Simulation summary

r2SCAN predicts that Al3PSb2 (P3m1) has a lowest Γ-point phonon frequency excluding acoustic modes (imaginary reported as negative) of 36.34 1/cm. HSE06 predicts that B5PAs3Sb (R3m) has a theoretical Eg (direct) of 2.346 eV. r2SCAN predicts that intermetallic TaNb₃Ni₂ (Fmm2) (constrained to the TaW₃Ni₂ lattice) (remark: without LO-TO splitting) has a maximum zone-center phonon frequency (no LO-TO splitting) of 367 1/cm. PBEsol predicts that Mg2ZrCu4Ge (P4/mmm) has a lowest Γ-point phonon frequency excluding acoustic modes (imaginary reported as negative) of 69.65 1/cm.